DFT results

At the r²SCAN+D3(BJ) level, the neutral point defect v_Lu in zircon-type LuVO4 [I41/amd, No. 141] (relative to the pure elements, supercell of 36 atoms) (remark: doubtful: it includes the strain energy of another functional's geometry) shows a defect formation energy of 16.9 eV.
According to AM05, the neutral point defect V_Cu (next to 1 Br, 3 Cl and 1 Cu) in Cu2ClBr [P213, No. 198] (relative to the pure elements, supercell of 32 atoms) has a defect formation energy of -0.6 eV.
At the WC level, a neutral Hg-on-Te antisite (next to 1 Cd and 3 Hg) in CdHgTe2 [R3m] (28-atom cell, from the pure elements) (remark: doubtful: it includes the strain energy of another functional's geometry) shows a defect formation energy of 3.0 eV.
According to PW91, the neutral point defect V_Ga in AuGaO2 [P63/mmc, No. 194] (relative to the pure elements, supercell of 32 atoms) (remark: doubtful: it includes the strain energy of another functional's geometry) has a defect formation energy of 6.6 eV.
At the r²SCAN level, a neutral C vacancy (site 2 of 6) in Ti2Ta2NbVC6 [Amm2] (24-atom cell, from the pure elements) shows a defect formation energy of 0.3 eV.
According to r²SCAN+rVV10, the neutral point defect Cr_Au in AuCrO2 [C2/m, No. 12] (relative to the pure elements, supercell of 32 atoms) (remark: doubtful: it includes the strain energy of another functional's geometry) has a defect formation energy of -1.6 eV.
At the PBE level, a neutral Ti interstitial in Hf3TiO8 [Fmm2] (24-atom cell, from the pure elements) shows a defect formation energy of 1.9 eV.
At the optB86b-vdW level, the neutral point defect V_Se in Pb2SSe [R-3m, No. 166] (relative to the pure elements, supercell of 28 atoms) (remark: doubtful: it includes the strain energy of another functional's geometry) shows a defect formation energy of 2.2 eV.
At the PET-OMAD-S (machine-learned potential) level, the neutral point defect H_i in HfZr4C2N3 [Cm, No. 8] (relative to the pure elements, supercell of 30 atoms) shows a defect formation energy of 1.0 eV.
At the PBEsol level, the neutral point defect V_As in Al2AsP [P-4m2, No. 115] (relative to the pure elements, supercell of 32 atoms) (remark: doubtful: it includes the strain energy of another functional's geometry) shows a defect formation energy of 3.9 eV.
At the r²SCAN level, a neutral Cu-on-Ga antisite in Cu3Ga [P63/mmc] (24-atom cell, Ga-rich) (remark: doubtful: it includes the strain energy of another functional's geometry) shows a defect formation energy of 0.8 eV.
At the PBEsol level, the neutral point defect V_Y in YTiGe [P4/nmm, No. 129] (relative to the pure elements, supercell of 24 atoms) shows a defect formation energy of 3.7 eV.
According to LDA, the neutral point defect Cu_i in Ge5SiN8 [Pm, No. 6] (relative to the pure elements, supercell of 28 atoms) (remark: doubtful: it includes the strain energy of another functional's geometry) has a defect formation energy of 3.3 eV.
According to MACE-MPA-0 (machine-learned potential), the neutral point defect O_i in Rb [Im-3m, No. 229] (relative to the pure elements, supercell of 32 atoms) has a defect formation energy of -3.1 eV.
According to PBEsol, the neutral point defect V_Na in tetragonal NaBH4 [P42/nmc, No. 137] (relative to the pure elements, supercell of 24 atoms) has a defect formation energy of 4.3 eV.
According to r²SCAN, a neutral Nb vacancy in rock-salt NbC [Fm-3m] (54-atom cell, C-rich) (remark: doubtful) has a defect formation energy of 2.7 eV.
According to PBEsol, a neutral B interstitial in epsilon-ZrH2 [I4/mmm] (24-atom cell, H-rich) has a defect formation energy of 1.7 eV.
According to LDA, the neutral point defect Cu_i in WZ AlAs (36-atom supercell, Al-rich conditions) (remark: doubtful: it includes the strain energy of another functional's geometry) has a defect formation energy of 1.8 eV.
At the LDA level, the neutral point defect V_Ga in Mo2GaC MAX phase [P63/mmc, No. 194] (relative to the pure elements, supercell of 32 atoms) (remark: doubtful: it includes the strain energy of another functional's geometry) shows a defect formation energy of 2.4 eV.
At the rev-vdW-DF2 level, a neutral Mo vacancy (site 1 of 3) in WMo3Se2Te6 [P3m1] (36-atom cell, from the pure elements) shows a defect formation energy of 3.3 eV.
At the r²SCAN level, the neutral point defect Si_Sn (site 2 of 2) in Sn2GeSiO8 [Cmm2, No. 35] (relative to the pure elements, supercell of 24 atoms) shows a defect formation energy of -1.8 eV.
At the PBEsol level, the neutral point defect V_In in InGaN2 [Pmc21, No. 26] (relative to the pure elements, supercell of 32 atoms) shows a defect formation energy of 6.1 eV.
At the PBEsol level, the neutral point defect O_i in L10 TiGa (32-atom supercell, Ga-rich conditions) shows a defect formation energy of -2.8 eV.
At the PBEsol level, the neutral point defect V_C (next to 6 Ta) in TiTaC2 [R-3m, No. 166] (relative to the pure elements, supercell of 32 atoms) shows a defect formation energy of 0.6 eV.